At the r²SCAN with a full core hole level, an O atom (neighbours Ga at 1.88 Å (which has 5 O), Zn at 1.97 Å (4 O), Zn at 2.12 Å (4 O), Zn at 2.13 Å (4 O)) in amorphous InGaZnO4 (cooled at 3 K/ps) (defect-free, quenched sample 1, 1 eV broadening, energy scale calibrated to ZnO's measured peak) (remark: not checked against measurements; a learned potential made the glass) shows a cross section at the 1st of 3 maxima in the O K-edge NEXAFS spectrum of 1.46 Mb, an O K-edge XAS peak cross-section (peak 2 of 3) of 0.82 Mb and an O K-edge XANES peak cross-section (peak 3 of 3) of 0.41 Mb.